First-principles data

Ag₂SnSSe₂ [Cm], Mg replacing Ag, 1 of 12 replaced; r²SCAN; lattice constant a: 7.334 Å; lattice constant b: 12.57 Å; lattice constant c: 6.949 Å; mean distance from the doped site to its 4 nearest neighbours: 2.573 Å; change in volume per atom: 0.346 %
Fe₅B₂Si [I4/mcm], Ni replacing Fe (3-fold site), 1 of 20 replaced; r²SCAN; lattice constant a: 5.539 Å; lattice constant c: 10.24 Å; mean distance from the doped site to its 3 nearest neighbours: 2.143 Å; change in volume per atom: -0.279 %
Mg₂Cd₃Se₂Te₃ [I4̄m2]; r²SCAN; lattice constant a: 4.502 Å; lattice constant c: 31.57 Å
Rb2ScAgF6 [R-3], Mn substituting for Sc, 1 in 4; r²SCAN; lattice constant a: 6.196 Å; lattice constant c: 15.13 Å; mean distance from the doped site to its 6 nearest neighbours: 1.944 Å; change in volume per atom: -1.438 %
wurtz-stannite Cu₂CdSiS₄, Gd replacing Cd, 1 of 4 replaced; PBEsol; lattice constant a: 7.760 Å; lattice constant b: 6.331 Å; lattice constant c: 6.143 Å; mean distance from the doped site to its 4 nearest neighbours: 2.710 Å; change in volume per atom: 1.122 %
Rh₂In₂Sn [P4/mbm]; r²SCAN; lattice constant a: 7.030 Å; lattice constant c: 3.778 Å; density: 9.858 g/cm³; mean distance to the nearest neighbour: 2.695 Å; shortest distance between two atoms: 2.669 Å
Ti10AuSb5 [C2]; r²SCAN; lattice constant a: 11.77 Å; lattice constant b: 10.50 Å; lattice constant c: 5.317 Å
BaSr2MoN4 [Pmn21]; r²SCAN; lattice constant a: 8.163 Å; lattice constant b: 6.760 Å; lattice constant c: 5.871 Å
D022 tantalum trialuminide, Li replacing Al (site 1 of 2), 1 of 27 replaced; r²SCAN; lattice constant a: 3.835 Å; lattice constant c: 8.513 Å; mean distance from the doped site to its 12 nearest neighbours: 2.804 Å; change in volume per atom: 0.031 %
In6Al2N5P3 [P1]; r²SCAN; lattice constant a: 3.705 Å; lattice constant b: 7.074 Å; lattice constant c: 11.29 Å
CsNpCuS₃ [Cmcm], Co replacing Cu, 1 of 6 replaced; PBEsol (remark: doubtful); lattice constant a: 3.902 Å; lattice constant b: 15.12 Å; lattice constant c: 10.06 Å; mean distance from the doped site to its 4 nearest neighbours: 2.230 Å; change in volume per atom: -0.543 %
CuSbSnS₄ [Imma], P replacing Sb, 1 of 4 replaced; PBEsol; lattice constant a: 7.385 Å; lattice constant b: 7.563 Å; lattice constant c: 10.39 Å; mean distance from the doped site to its 6 nearest neighbours: 2.518 Å; change in volume per atom: -2.656 %